{"compound": "orthorhombic P (phosphorus)", "space_group": "Cmce, #64", "system": "black-P-type (axes a < c < b), uniaxial tensile stress along [001]", "method": "r2SCAN+rVV10", "lowest vibrational frequency of a small supercell strained 25% in tension (rigid translations removed, imaginary shown as negative) [THz]": -0.46}